{"compound": "Ga1 In3 S1 Se3", "space_group": "No. 156", "system": "pressure: 2 GPa", "method": "DFT (LDA)", "volume [Å³ per atom]": 25}
{"compound": "Ge1 Li2 Mo1 O6", "space_group": "No. 148", "method": "DFT (LDA)", "volume [Å³ per atom]": 9}
{"compound": "O6 Os1 Tc1", "space_group": "No. 123", "system": "uniaxially strained by +1.5% along [001]", "method": "DFT-PBEsol", "volume [Å³ per atom]": 13}
{"compound": "Ag5 In3 O4", "space_group": "No. 3", "method": "DFT-r2SCAN", "volume [Å³ per atom]": 19}